Calculations on the aqueous ligand substitution [MoO2(H2PO4)(OH)(H2O)2] + H3PO4 → [MoO2(H2PO4)2(H2O)2] + H2O (ligand, in any protonation state: phosphate) with r2SCAN-D4/SMD//B3LYP-D4 with no outer waters (remark: not checked against measurements, and ωB97M-V/SMD's mean absolute error on binding constants is 8.1 log units) yield a decadic logarithm of Keq at 25 °C of 1.3. Calculations on the aqueous equilibrium [TaO(OH)3(H2O)2] + C2H6O2 ⇌ [Ta(C2H4O2)(OH)3(H2O)] + 2 H2O (ligand, in any protonation state: ethylene glycol) with ωB97M-V/SMD//B3LYP-D4 with 12 explicit outer waters plus a DLPNO-CCSD(T) correction found without them (remark: not checked against measurements, and ωB97M-V/SMD's mean absolute error on binding constants is 1.8 log units) yield a decadic logarithm of Keq at 25 °C of 2.1. Calculations on the aqueous complexation reaction [Hf(OH)6]²⁻ + C6H6O2 = [Hf(C6H4O2)(OH)4]²⁻ + 2 H2O (ligand, in any protonation state: catecholate) with ωB97M-V/SMD//B3LYP-D4 with no outer waters (remark: not checked against measurements, and ωB97M-V/SMD's mean absolute error on binding constants is 8.1 log units) yield a decadic logarithm of Keq at 25 °C of 11.4 and a standard molar Gibbs energy of reaction at 25 °C of -65.1 kJ mol⁻¹. With PBE0-D3(BJ)/SMD//B3LYP-D4 with no outer waters, we obtain for the reaction of [Sb(OH)6]⁻ with H2O2 in water to give [Sb(HO2)(OH)5]⁻ and H2O (ligand, in any protonation state: peroxide) (remark: not checked against measurements, and ωB97M-V/SMD's mean absolute error on binding constants is 8.1 log units) a decadic logarithm of Keq at 25 °C of -0.2. With PBE0-D3(BJ)/SMD//B3LYP-D4 with 12 explicit outer waters, we obtain for the aqueous equilibrium [WO2F(OH)2(H2O)]⁻ + HF ⇌ [WO2F2(OH)(H2O)]⁻ + H2O (remark: not checked against measurements, and ωB97M-V/SMD's mean absolute error on binding constants is 1.8 log units) a decadic logarithm of Keq at 25 °C of 2.1. With DLPNO-CCSD(T)/CBS//B3LYP-D4 plus ωB97M-V/SMD solvation with no outer waters, we obtain for the aqueous equilibrium [MoO4]²⁻ + C2H2O4 ⇌ [MoO3(C2O4)]²⁻ + H2O (ligand, in any protonation state: oxalate) (remark: not checked against measurements, and ωB97M-V/SMD's mean absolute error on binding constants is 8.1 log units) a decadic logarithm of Keq at 25 °C of 14.9. With ωB97M-V/SMD//B3LYP-D4 with 12 explicit outer waters plus a DLPNO-CCSD(T) correction found without them, we obtain for the aqueous-phase complexation reaction WO2(OH)2(H2O)2 + C4H6O5 ⇌ WO(C4H4O5)(OH)2 + 3 H2O (ligand, in any protonation state: L-malate) (remark: not checked against measurements, and ωB97M-V/SMD's mean absolute error on binding constants is 1.8 log units) a decadic logarithm of Keq at 25 °C of 2.7. With r2SCAN-D4/SMD//B3LYP-D4 with no outer waters, we obtain for the aqueous ligand substitution [Hf(OH)4(H2O)2] + NH2OH → [Hf(NH2O)(OH)3(H2O)2] + H2O (ligand, in any protonation state: hydroxylamine) (remark: not checked against measurements, and ωB97M-V/SMD's mean absolute error on binding constants is 8.1 log units) a decadic logarithm of Keq at 25 °C of 3.3. Calculations on the solution-phase reaction H4SiO4 + [SiO(H2SiO4)(OH)2]²⁻ → H2O + [SiO(H2SiO4)(H3SiO4)(OH)]²⁻ (solvent: water) (ligand, in any protonation state: silicate) with ωB97M-V/SMD//B3LYP-D4 with 12 explicit outer waters plus a DLPNO-CCSD(T) correction found without them (remark: not checked against measurements, and ωB97M-V/SMD's mean absolute error on binding constants is 1.8 log units) yield a decadic logarithm of Keq at 25 °C of 4.9. With ωB97M-V/SMD//B3LYP-D4 with 12 explicit outer waters, we obtain for the aqueous equilibrium [TiO2Cl(OH)]²⁻ + Cl⁻ + H2O + H⁺ ⇌ [TiOCl2(OH)2(H2O)]²⁻ (remark: not checked against measurements, and ωB97M-V/SMD's mean absolute error on binding constants is 1.8 log units; a species often fell apart among outer waters) a decadic logarithm of Keq at 25 °C of 8.1 and a standard molar Gibbs energy of reaction at 25 °C of -46.2 kJ mol⁻¹. Calculations on the aqueous equilibrium [AsCl(OH)2] + Cl⁻ + H⁺ ⇌ [AsCl2(OH)] + H2O with ωB97M-V/SMD//B3LYP-D4 with 12 explicit outer waters (remark: not checked against measurements, and ωB97M-V/SMD's mean absolute error on binding constants is 1.8 log units) yield a decadic logarithm of Keq at 25 °C of -6.2 and a standard molar Gibbs energy of reaction at 25 °C of 35.6 kJ mol⁻¹. Calculations on the aqueous equilibrium [AsO2(OH)2]⁻ + C2H2O4 ⇌ [As(C2O4)(OH)4]⁻ (ligand, in any protonation state: oxalate) with r2SCAN-D4/SMD//B3LYP-D4 with 12 explicit outer waters (remark: not checked against measurements, and ωB97M-V/SMD's mean absolute error on binding constants is 1.8 log units) yield a decadic logarithm of Keq at 25 °C of -0.3. With r2SCAN-D4/SMD//B3LYP-D4 with no outer waters, we obtain for the aqueous equilibrium [NbO(OH)4(H2O)]⁻ + H4SiO4 ⇌ [NbO(H3SiO4)(OH)3(H2O)]⁻ + H2O (ligand, in any protonation state: silicate) (remark: not checked against measurements, and ωB97M-V/SMD's mean absolute error on binding constants is 8.1 log units) a decadic logarithm of Keq at 25 °C of 4.4. With r2SCAN-D4/SMD//B3LYP-D4 with no outer waters, we obtain for the aqueous ligand substitution [WOF2(OH)(H2O)2] + HF → [WOF3(H2O)2] + H2O (remark: not checked against measurements, and ωB97M-V/SMD's mean absolute error on binding constants is 8.1 log units) a decadic logarithm of Keq at 25 °C of 6.9. Calculations on the aqueous equilibrium [WO2F3(H2O)]⁻ + HF ⇌ [WOF4(OH)]⁻ + H2O with ωB97M-V/C-PCM//B3LYP-D4 with no outer waters (remark: not checked against measurements, and ωB97M-V/SMD's mean absolute error on binding constants is 8.1 log units) yield a decadic logarithm of Keq at 25 °C of 3.7. Calculations on the aqueous complexation reaction [WO(O2)2(OH)2]²⁻ + H2O2 = [WO(O2)3]²⁻ + 2 H2O (ligand, in any protonation state: peroxide) with ωB97M-V/SMD//B3LYP-D4 with no outer waters (remark: not checked against measurements, and ωB97M-V/SMD's mean absolute error on binding constants is 8.1 log units) yield a decadic logarithm of Keq at 25 °C of 5.0 and a standard molar Gibbs energy of reaction at 25 °C of -28.6 kJ mol⁻¹.